Calculated properties

crystal; space group; system; method; remark; result
clean W(110); -; "reaction [C5H7O2]* + HfI4 → I* + [C5H7O2]HfI3* at a full inhibitor layer of acetylacetone (enol) (bound by Hacac → C5H7O2* + ½ H2; 2.7 per nm²), 1.48 nm² cell"; r2SCAN+rVV10; -; "reacting Hf-O distance at the transition state 2.85 Å; reacting Hf-I distance at the transition state 2.75 Å; reacting I-W distance at the transition state 2.92 Å"
clean Ru(0001); -; band of the symmetric N-H stretch of NH2 bonded to N and Ru (one mode per cell) at the reacting site after the step N2H4 → NHNH2* + H* (N2H4 dissociates at a bond to H), 1.0 nm² cell; r2SCAN+rVV10; "not checked against measurements; the product may have lower forms"; infrared intensity (per cell, field normal to the surface) 0.1 km/mol
dissociative electron attachment to gas-phase NiF yielding F⁻ and Ni; -; -; r2SCAN-D4//ωB97X-D3(BJ); "not checked against measurements; an electronic state is unsure"; thermochemical threshold energy at 0 K 1.10 eV
single Al adatom on free-standing monolayer h-BN with an H-terminated six-atom ring vacancy (6 rim atoms, one H each); -; where it lands; r2SCAN+rVV10; -; "Bader charge of Al 0.50 e; Hirshfeld moment of Al 0.45 μB; net spin moment 1 μB; shortest Al-N distance 2.33 Å; shortest Al-B distance 2.42 Å"
amorphous InGaZnO4 (cooled at 270 K/ps); -; O atom (bonded to 1 Ga and 2 Zn at 1.80 to 1.97 Å), defect-free, quenched sample 3; HSE06 on r2SCAN geometries; "such values missed their lab check; a learned potential made the glass"; quadrupole coupling C_Q of ¹⁷O 4.25 MHz
gas-phase reaction TiCl3(NMe2) → TiCl3 + NMe2; -; -; r2SCAN-D4//PBE0-D3(BJ); not checked against measurements; bond dissociation enthalpy at 298 K 308.9 kJ/mol
(100)-oriented HfF4 surface; -; reaction Hf* + 4 F* + 2 CH3COOH(g) → Hf vacancy + HfF2(CH3COO)2(g) + 2 HF(g) at a top Hf atom (originally bonded to 6 F), 1.52 nm² cell; rev-vdW-DF2//r2SCAN+rVV10; r2SCAN+rVV10 missed its lab check on which materials etch; overall reaction energy per atom removed 2.91 eV
Al3Sc; Pm-3m, no. 221; point defect P(i), most stable site, P next to 5 Al and 4 Sc, host Al displaced off the lattice sites; r2SCAN; rough, from a coarse k-mesh; relaxation volume 20.7 Å³
transfer of one CH3CH(CH2)CH3 ligand from adsorbed Al(CH3CH(CH2)CH3)2Cl to the Al/Ir-terminated IrAl(110) surface to leave adsorbed Al(CH3CH(CH2)CH3)Cl; -; -; RPBE//rev-vdW-DF2; "this method puts whole depositions too far uphill; an adsorbate has partly split"; reaction energy (each species adsorbed separately) -0.77 eV
one Ti atom on a free-standing trigonal-prismatic (1H) TaS2 monolayer lacking one S atom in the upper face and the S atom directly beneath it; -; where it lands; rev-vdW-DF2; the same calculation in r2SCAN+rVV10 missed its lab check; distance from the sheet's mid-plane 2.08 Å
cubic InP; F-43m, no. 216; point defect Re(In); r2SCAN+rVV10 with HSE06 band edges; -; "zero phonon line (electron capture at charge +1) 0.87 eV; relaxation energy (electron capture at charge +1) 0.12 eV; mean phonon energy (electron capture at charge +1) 24 meV; lower bound on the Huang Rhys factor (electron capture at charge +1) 5.2; classical barrier to nonradiative capture (electron capture at charge +1) 1.12 eV; emission width at 300 K (electron capture at charge +1) 0.19 eV"
amorphous Si3N4 with 4.3 NH2 and 4.3 NH per nm²; -; "reaction [C4H11N]* + HfCl4 → [C4H11N]·HfCl4* at a full inhibitor layer of butylamine (bound by BuNH2 → C4H11N*; 1.7 per nm²), 1.16 nm² cell"; optB88-vdW//r2SCAN+rVV10; "not checked against measurements; an unconfirmed saddle; its edge-sharing tetrahedra may be unusually reactive; one patch of a glass that a learned potential made; the reference layer relaxed to a lower form; the slab has a lower form"; "transition-state energy (relative to the separated reactants) -0.90 eV; activation barrier (from the adsorbed state) 1.46 eV"